Computed values

- rhombohedral LaCrO3: r2SCAN+U largest sphere-integrated spin magnetisation 2.37 μ_B, average spin splitting in the highest 1 eV of occupied states 0.025 eV, avg. spin splitting (CBM to CBM + 1 eV) 0.013 eV, ΔE (lowest non-altermagnetic order minus lowest altermagnetic order) 19 meV per magnetic atom; vs lab value: LaCrO3 (orthorhombic perovskite, Pnma): ordered moment = 2.5 μB (for Cr, neutron diffraction)
- tetragonal La2Pd3SnGe4 (P-4m2, tetragonal): r²SCAN Ge 4p PDOS at EF (states/eV/Ge atom) 0.23
- tetragonal HfZr2Pt (P4/mmm, tetragonal): r²SCAN bulk elastic modulus 131 GPa
- rhombohedral Ca2MnIr3 (R-3m, rhombohedral): r²SCAN (remark: metallic, and in good metals electrons carry most of the heat) Pugh's ratio B/G 2.58, longitudinal speed of sound 4.34 km/s, shear wave velocity 2.20 km/s, average speed of sound 2.46 km/s, Debye temperature TD 280 K, minimum lattice thermal conductivity 0.71 W/(m K)